Computed values

When Fe2Co3PtNi6 in Pm is calculated with SevenNet-0 (machine-learned potential), the lowest optical phonon at the zone centre (negative if imaginary) is 65.42 cm⁻¹.
We ran PBE+D3(BJ) on HfSnSSe3 in P3m1 and found that its lowest optical phonon at the zone centre (negative if imaginary) is 23.11 cm⁻¹.
When RbKAu2 intermetallic in Fm-3m, No. 225 (at 4 GPa) is calculated with r²SCAN, the lowest optical phonon at the zone centre (negative if imaginary) is 49.40 cm⁻¹.
We ran r²SCAN on B1 In1 P1 Sb1 in R3m, No. 160 (at 3 GPa) and found that its lowest optical phonon at the zone centre (negative if imaginary) is 65.61 cm⁻¹.